First-principles data

[EAM (force field)] Mg1 Pb1 (Pmma, #51), (100) facet, t_film = 8.0 Å: surface energy σ = 0.42 J m-2